{"compound": "hexagonal MoReS₂Se₂", "space_group": "P6̄m2, No. 187", "method": "DFT (PBE)", "density of states N(E) averaged over approximately EF ± 0.2 eV [states/eV per atom]": 0.476}
{"compound": "B2 RuSi", "method": "r2SCAN meta-GGA", "density of states N(E) averaged over approximately EF ± 0.2 eV [states/eV per atom]": 0.111}